Simulation summary

BaCuSbTe3 [Pmn21] was studied in r²SCAN, where its calculated Kane energy at the minimum direct band gap equals 0.00 eV.
Within r²SCAN, NaCa4Ta3S12 [I-42d] is found to have a calculated Kane energy at the minimum direct band gap of 0.41 eV.
Within r2SCAN+rVV10, SbCl4F [I-4] is found to have a calculated Kane energy at the minimum direct band gap of 0.03 eV.
Within r²SCAN, MgCdSn2P4 [P2221] is found to have a calculated Kane energy at the minimum direct band gap of 3.68 eV and a calculated absorption onset relative to the band gap of 0.13 eV.
Within r2SCAN+rVV10, hexagonal InGaO3 [P63/mmc] is found to have a calculated Kane energy at the minimum direct band gap of 3.14 eV.
Within r2SCAN+rVV10, NaNbTe2 [P63/mmc] is found to have a calculated Kane energy at the minimum direct band gap of 1.83 eV.
Hg3GeF6 [Cmmm] was studied in r²SCAN, where its calculated Kane energy at the minimum direct band gap equals 4.59 eV.
Within r²SCAN, Mo2Sb3O9(BO3) [P1] (gap: G0W0, wavelength: 589, thickness: 500) is found to have a calculated Kane energy at the minimum direct band gap of 0.06 eV.
Within r²SCAN, Ge2TeSe [R3m] is found to have a calculated Kane energy at the minimum direct band gap of 2.27 eV.
Within r2SCAN+rVV10, rhombohedral CsGeBr3 [R3m] (gap: G0W0, wavelength: 1550, thickness: 500) is found to have a calculated Kane energy at the minimum direct band gap of 3.23 eV.
InI (indium monoiodide) [Cmcm] was studied in r2SCAN+rVV10, where its calculated Kane energy at the minimum direct band gap equals 2.65 eV.
Rb2O2 (dirubidium peroxide) [Immm] was studied in r2SCAN+rVV10, where its calculated Kane energy at the minimum direct band gap equals 0.07 eV.
Within r2SCAN+rVV10, K3SBr [Pm-3m] is found to have a calculated Kane energy at the minimum direct band gap of 1.48 eV.
Na4CaP2 [R-3m] was studied in r2SCAN+rVV10, where its calculated Kane energy at the minimum direct band gap equals 3.20 eV and its calculated absorption onset relative to the band gap equals 0.13 eV.
Within r²SCAN, MgInP3O9 [P-6c2] (gap: HSE06, wavelength: 589, thickness: 500) is found to have a calculated Kane energy at the minimum direct band gap of 1.79 eV.
KBeAs [P63/mmc] was studied in r²SCAN, where its calculated Kane energy at the minimum direct band gap equals 1.11 eV.
Within r²SCAN, CuAlSi2As4 [I-4] (gap: HSE06, wavelength: 589, thickness: 500) is found to have a calculated Kane energy at the minimum direct band gap of 0.00 eV.
Within r²SCAN, SrMg2MoN4 [I-42m] is found to have a calculated Kane energy at the minimum direct band gap of 0.94 eV.
Within r²SCAN, clinocervantite (antimony(III,V) oxide) is found to have a calculated Kane energy at the minimum direct band gap of 0.09 eV.
Within r2SCAN+rVV10, ICl3 (iodine(III) chloride) [P-1] is found to have a calculated Kane energy at the minimum direct band gap of 0.00 eV.
Within r²SCAN, K6SrO4 [P-43m] is found to have a calculated Kane energy at the minimum direct band gap of 0.01 eV.
Within r2SCAN+rVV10, Sn2SiSF6 [P1] is found to have a calculated Kane energy at the minimum direct band gap of 0.03 eV.
Rb2AgAuH6 [I4/mmm] was studied in r²SCAN, where its calculated Kane energy at the minimum direct band gap equals 4.03 eV.
KNb2ReSe6 [P-6] was studied in r2SCAN+rVV10, where its calculated Kane energy at the minimum direct band gap equals 2.39 eV and its calculated absorption onset relative to the band gap equals 0.00 eV.
Within r2SCAN+rVV10, RaHfS3 [I4/mcm] (gap: HSE06, wavelength: 589, thickness: 500) is found to have a calculated Kane energy at the minimum direct band gap of 0.01 eV.
BaHgO2 [R-3m] was studied in r²SCAN, where its calculated Kane energy at the minimum direct band gap equals 0.00 eV.
GeWO4 [Cc] was studied in r2SCAN+D4, where its calculated Kane energy at the minimum direct band gap equals 0.00 eV and its calculated absorption onset relative to the band gap equals 0.77 eV.
Within r2SCAN+rVV10, Cs3BAs2 [C2/c] is found to have a calculated Kane energy at the minimum direct band gap of 0.91 eV.
Within r2SCAN+rVV10, BaTe2O6 [P312] is found to have a calculated Kane energy at the minimum direct band gap of 1.33 eV.
Within r²SCAN, GaNbO4 (gallium orthoniobate) [C2/m] is found to have a calculated Kane energy at the minimum direct band gap of 0.00 eV.
Within r2SCAN+rVV10, Li2SiTe3 [Cmc21] is found to have a calculated Kane energy at the minimum direct band gap of 0.12 eV and a calculated absorption onset relative to the band gap of 0.37 eV.
Ba2UO2Br2F4 [I4/mmm] was studied in r²SCAN, where its calculated Kane energy at the minimum direct band gap equals 0.00 eV.